θ-Al2O3 (C2/m), vacancy of Al, charge 0, spin 3/2, on the Al site with 4 O at a mean 1.77 Å, about C2 symmetry, nucleus: Al with 6 O at 1.85 to 2.02 Å, 1.9 Å from the atom with the most spin, mean of 4 alike by PBEsol on HSE06 geometries (remark: the ground state is unsure) -> quadrupole coupling eQVzz/h of ²⁷Al 3.33 MHz, net spin on the atom (in its Voronoi cell) -0.005 electrons
wurtzite AlN (P63mc), C on N's site, charge +2, spin 1/2, about Cs symmetry, nucleus: Al with 4 N at 1.86 to 2.01 Å, 3.02 Å from the atom with the most spin, mean of 2 alike by DD-PBE0 on HSE06 geometries (remark: this charge is never the stable one; the ground state is unsure) -> quadrupole coupling eQVzz/h of ²⁷Al 10.6 MHz, net spin on the atom (in its Voronoi cell) 0.013 electrons